Compound & Space group & Case & Functional & Remark & Result \\
\hline
Cs$_{4}$CdCl$_{6}$ & R$\bar{3}$c & - & r2SCAN+rVV10 & - & energy above hull 6 meV/atom; cohesive energy 3.24 eV/atom; density 3.69 g/cm³ \\
Y2PtGe2 & P4/mbm & - & r²SCAN & - & electrons per atom (filled shells, Ge 4p) 2.9; band centre from the Fermi level (filled shells, Ge 4p) -3.38 eV \\
Ba$_{5}$In$_{5}$Sn & P$\bar{6}$m2 & - & r²SCAN & - & mean Bader charge (Ba) 1.12 e; mean Bader charge (In) -0.70 e; mean Bader charge (Sn) -2.13 e \\
RbBS2 & R-3c & - & r2SCAN+rVV10 & - & hole mass (in the ab plane) 1.2 m_e; hole mass (along c) 6.8 m_e \\
Y$_{3}$ONSe$_{2}$ & C2/m & - & r²SCAN & - & elastic constant (C46) 6.2 GPa \\
NiCuAuZn & F-43m & - & r²SCAN & - & colour CIELAB (L*) 81; colour CIELAB (a*) -3; colour CIELAB (b*) 0.00; colour CIELAB (C*) 3 \\
orthorhombic Ni$_{3}$Sn$_{2}$ & - & - & r²SCAN & metallic, and in good metals electrons carry most of the heat & bulk over shear modulus 2.16; longitudinal sound speed 5.07 km/s; transverse sound speed 2.71 km/s; mean sound speed 3.03 km/s; Debye temperature 367 K; minimum lattice thermal conductivity 0.97 W/(m K) \\
ZrMnIr & Imma & - & r²SCAN & metallic, and in good metals electrons carry most of the heat & bulk over shear modulus 1.87; longitudinal sound speed 5.19 km/s; transverse sound speed 2.90 km/s; mean sound speed 3.22 km/s; Debye temperature 379 K; minimum lattice thermal conductivity 0.95 W/(m K) \\
Sc$_{6}$Pd$_{5}$Ge & P2/m & - & r²SCAN & - & theoretical band gap 0.0 eV \\
LaCo$_{2}$B$_{2}$N & I4/mmm & - & r²SCAN & - & interband ε2 (0.5 eV) 17; interband ε2 (0.75 eV) 34; interband ε2 (1 eV) 28; interband ε2 (1.25 eV) 27; interband ε2 (1.5 eV) 26; interband ε2 (2 eV) 21 \\
TaRuSe$_{4}$ & Pmn2$_{1}$ & - & r2SCAN+rVV10 & - & mean Bader basin volume (Ru) 14.7 Å³; mean Bader basin volume (Ta) 12.8 Å³; mean Bader basin volume (Se) 25.4 Å³ \\
CsMnO2 & C2/c & - & HSE06 & - & sizes of the largest moments within atomic spheres (Mn) 3.18 μB \\
Ti5WPd4 & P4/mmm & - & r²SCAN & - & theoretical band gap with spin-orbit coupling 0.00 eV \\
Cu$_{2}$NiGeO$_{4}$ & P2/m & - & HSE06 & - & theoretical least direct gap 2.45 eV \\
Ti$_{5}$Ga$_{3}$ & P6$_{3}$/mcm & - & r²SCAN & - & shear modulus 86.5 GPa; Young's modulus 211 GPa; Poisson ratio 0.22; density 5.66 g/cm³; hydrostatic bulk modulus 125 GPa; universal anisotropy index 0.06 \\
YSc$_{2}$Pd$_{2}$ & P4/mbm & - & r²SCAN & - & volume 21 Å³/atom \\
La$_{3}$Cu$_{4}$Ge$_{2}$ & C2/m & - & r²SCAN & - & mean Bader charge (La) 1.53 e; mean Bader charge (Cu) -0.56 e; mean Bader charge (Ge) -1.17 e \\
Ni2Rh3O8 & C2/m & - & r2SCAN+U & - & electrons per atom (filled shells, Ni 3d) 8.2; band centre from the Fermi level (filled shells, Ni 3d) -3.63 eV; electrons per atom (filled shells, Rh 4d) 7.0; band centre from the Fermi level (filled shells, Rh 4d) -3.20 eV; electrons per atom (filled shells, O 2p) 4.9; band centre from the Fermi level (filled shells, O 2p) -4.24 eV \\
Pd$_{3}$AgSb & P2$_{1}$/m & - & r²SCAN & - & elastic constant (C46) 14.7 GPa \\
Tl$_{3}$(SeO$_{4}$)$_{2}$ & R$\bar{3}$m & - & r2SCAN+rVV10 & - & plasma frequency 1.53 eV; rms Fermi velocity 2.79 ×10⁵ m/s; resistivity times mean free path 59.4 ×10⁻¹⁶ Ω m²; lowest plasma frequency 0.25 eV; highest plasma frequency 1.86 eV; resistivity times mean free path along best axis 40.0 ×10⁻¹⁶ Ω m² \\
AgInSeS & I2$_{1}$2$_{1}$2$_{1}$ & - & r2SCAN+rVV10 & - & field gradient Vzz (Ag) -4.69 ×10²¹ V/m²; field gradient's asymmetry (Ag) 0.01; field gradient Vzz (In) 1.25 ×10²¹ V/m²; field gradient's asymmetry (In) 0.33; quadrupole coupling size (In) 23.3 MHz; highest NQR line (In) 3.85 MHz \\
CaSc2Co9 & R-3m & - & r²SCAN & - & net magnetic moment 1.1 μB/atom \\
ScAuGa & P$\bar{6}$m2 & - & r²SCAN & - & electrons per atom (filled shells, Sc 3d) 1.8; band centre from the Fermi level (filled shells, Sc 3d) -2.23 eV; electrons per atom (filled shells, Au 5d) 9.5; band centre from the Fermi level (filled shells, Au 5d) -5.31 eV; electrons per atom (filled shells, Ga 4s) 1.3; band centre from the Fermi level (filled shells, Ga 4s) -6.88 eV \\
ZrNiZn11 & C2/m & - & r²SCAN & - & quadrupole coupling size (Ni) 5.59 MHz; highest NQR line (Ni) 2.80 MHz \\
AgPd$_{4}$O$_{8}$ & R$\bar{3}$m & - & r²SCAN & - & states at the Fermi level per eV per atom of its element (Ag 4d) 0.11; states at the Fermi level per eV per atom of its element (Pd 4d) 0.24; states at the Fermi level per eV per atom of its element (O 2p) 0.13 \\
Y$_{3}$Zr$_{3}$RuBi$_{2}$ & P$\bar{6}$2m & 99Ru Mössbauer effect & r2SCAN+rVV10 & - & isomer shift against Ru metal (Ru) 0.30 mm/s; quadrupole coupling (Ru) 0.28 mm/s; field gradient Vzz (Ru) 3.65 ×10²¹ V/m²; field gradient's asymmetry (Ru) 0.00 \\
Cs3NaNp2O9 & P-3m1 & - & r²SCAN & - & energy above hull 85 meV/atom; cohesive energy 4.93 eV/atom; density 6.52 g/cm³; formation energy with spin-orbit coupling -2.477 eV/atom \\
Y$_{3}$Mg$_{9}$Pd$_{2}$ & Immm & - & r²SCAN & - & reflectance (450 nm) 55 %; reflectance (550 nm) 57 %; reflectance (633 nm) 66 %; reflectance (650 nm) 67 % \\
Rh$_{2}$SiAs & Pmc2$_{1}$ & - & r²SCAN & metallic, and in good metals electrons carry most of the heat & bulk over shear modulus 2.01; longitudinal sound speed 6.02 km/s; transverse sound speed 3.29 km/s; mean sound speed 3.67 km/s; Debye temperature 446 K; minimum lattice thermal conductivity 1.2 W/(m K) \\
CaZrSb & I4/mmm & - & r2SCAN+rVV10 & - & plasma frequency 3.28 eV; rms Fermi velocity 3.70 ×10⁵ m/s; resistivity times mean free path 19.8 ×10⁻¹⁶ Ω m²; lowest plasma frequency 1.64 eV; highest plasma frequency 3.85 eV; resistivity times mean free path along best axis 14.6 ×10⁻¹⁶ Ω m² \\
HfCr$_{2}$Al$_{5}$ & I4/mmm & - & r²SCAN & - & mean Bader charge (Hf) 0.72 e; mean Bader charge (Cr) -0.23 e; mean Bader charge (Al) -0.05 e \\
Li$_{2}$WSi$_{2}$O$_{7}$ & P$\bar{1}$ & - & r2SCAN+U & - & volume 11 Å³/atom \\